{"formula": "In8Mg", "sg": "I4/mmm", "xc": "r²SCAN", "lattice constant a [Å]": 9.652, "lattice constant c [Å]": 4.932}
{"formula": "Pd9Sn2Bi", "sg": "P4/mmm", "xc": "r²SCAN", "lattice constant a [Å]": 4.039, "lattice constant c [Å]": 12.07}
{"formula": "anticotunnite magnesium silicide", "xc": "r²SCAN", "lattice constant a [Å]": 7.001, "lattice constant b [Å]": 4.194, "lattice constant c [Å]": 7.990}
{"formula": "In3Ga3As5Sb", "sg": "Pmm2", "case": "Pb substituting for In (next to 4 As), 1 in 6", "xc": "r²SCAN", "lattice constant a [Å]": 4.235, "lattice constant b [Å]": 12.73, "lattice constant c [Å]": 6.034, "mean distance from the doped site to its 4 nearest neighbours [Å]": 2.762, "change in volume per atom [%]": 2.169}
{"formula": "S2SnZn", "sg": "P63mc", "case": "oxygen incorporated on the sulfur sublattice (O_S) (4-fold site), dopant: O, 25%", "xc": "r2SCAN+rVV10", "lattice constant a [Å]": 3.763, "lattice constant c [Å]": 13.82, "mean distance from the doped site to its 4 nearest neighbours [Å]": 2.237, "change in volume per atom [%]": -8.998}
{"formula": "diamond-cubic germanium", "sg": "Fd-3m", "case": "lithium substitutional (Li_Ge), dopant: Li, 3.12%", "xc": "r²SCAN", "lattice constant a [Å]": 5.683, "mean distance from the doped site to its 4 nearest neighbours [Å]": 2.462, "change in volume per atom [%]": 0.428}
{"formula": "Au3TaSe4", "sg": "P-43m", "xc": "HSE", "lattice constant a [Å]": 6.114, "density [g/cm³]": 7.902, "mean distance to the nearest neighbour [Å]": 2.523, "mean distance from Se to its 4 nearest neighbours [Å]": 2.567}
{"formula": "F3InMn", "sg": "P-1", "xc": "r²SCAN", "remark": "not the ground state", "lattice constant a [Å]": 4.151, "lattice constant b [Å]": 5.745, "lattice constant c [Å]": 7.896}
{"formula": "GST124 (GeSb2Te4)", "sg": "R3m", "case": "lead incorporated on the germanium sublattice (Pb_Ge), 1 out of 4", "xc": "r2SCAN+rVV10", "lattice constant a [Å]": 4.253, "lattice constant c [Å]": 43.23, "mean distance from the doped site to its 3 nearest neighbours [Å]": 3.042, "change in volume per atom [%]": 2.285}
{"formula": "Al5Co4Rh", "sg": "P4/mmm", "xc": "r²SCAN", "lattice constant a [Å]": 2.861, "lattice constant c [Å]": 14.26, "density [g/cm³]": 6.737, "mean distance to the nearest neighbour [Å]": 2.465, "shortest distance between two atoms [Å]": 2.453}
{"formula": "BaNiO2", "sg": "Cmcm", "case": "iridium incorporated on the nickel sublattice (Ir_Ni), dopant: Ir, 12.5%", "xc": "r²SCAN", "lattice constant a [Å]": 5.712, "lattice constant b [Å]": 9.275, "lattice constant c [Å]": 4.795, "mean distance from the doped site to its 4 nearest neighbours [Å]": 2.048, "change in volume per atom [%]": 1.237}
{"formula": "AuIn3SbSn", "sg": "Pmm2", "case": "zinc incorporated on the tin sublattice (Zn_Sn), 1 out of 4", "xc": "r²SCAN", "lattice constant a [Å]": 4.581, "lattice constant b [Å]": 5.137, "lattice constant c [Å]": 6.817, "mean distance from the doped site to its 8 nearest neighbours [Å]": 2.869, "change in volume per atom [%]": -3.469}
{"formula": "Co2Ni3Pd", "sg": "C2/m", "xc": "r²SCAN", "lattice constant a [Å]": 4.358, "lattice constant b [Å]": 7.657, "lattice constant c [Å]": 4.328, "density [g/cm³]": 9.698, "mean distance to the nearest neighbour [Å]": 2.470, "β of the conventional cell [°]": 108.3}
{"formula": "Ba2BiO6Ta", "sg": "R-3", "case": "niobium incorporated on the bismuth sublattice (Nb_Bi), 1 out of 4", "xc": "HSE", "lattice constant a [Å]": 5.998, "lattice constant c [Å]": 14.67, "mean distance from the doped site to its 6 nearest neighbours [Å]": 2.195, "change in volume per atom [%]": -2.878}
{"formula": "Mo5W3", "sg": "Im-3m", "xc": "r²SCAN", "lattice constant a [Å]": 6.316}
{"formula": "α-tellurium dioxide", "case": "zirconium incorporated on the tellurium sublattice (Zr_Te), 1 out of 8", "xc": "r²SCAN", "lattice constant a [Å]": 4.938, "lattice constant c [Å]": 7.309, "mean distance from the doped site to its 4 nearest neighbours [Å]": 2.069, "change in volume per atom [%]": -1.402}